| Formula | Symmetry | Theory | Electric field gradient (EFG) Vzz at phosphorus nuclei [×10²¹ V/m²] | P-site field-gradient asymmetry parameter |
|---|---|---|---|---|
| CsK2Cu3P2 | R-3m | r2SCAN+rVV10 | 0.051 | 0.00 |